HSE06 + spin-orbit coupling predicts that CB electrons in SeO2 (P212121) has a maximum power factor per unit relaxation time (PF/τ) at 300 K of 21 ×10¹⁰ W/(m K² s), a maximum power factor per unit relaxation time (PF/τ) at 600 K of 47 ×10¹⁰ W/(m K² s) and a maximum power factor per unit relaxation time (PF/τ) at 900 K of 62 ×10¹⁰ W/(m K² s).

HSE06 + spin-orbit coupling predicts that CB electrons in SnTa2O6 (C2/m) has a Seebeck coefficient S at T = 900 K and doping concentration 1e+18 cm⁻³ of -747 μV K⁻¹, a Seebeck coefficient S at T = 900 K and doping concentration 1e+19 cm⁻³ of -549 μV K⁻¹, a Seebeck coefficient S at T = 900 K and doping concentration 1e+20 cm⁻³ of -352 μV K⁻¹ and a Seebeck coefficient S at T = 900 K and doping concentration 1e+21 cm⁻³ of -169 μV K⁻¹.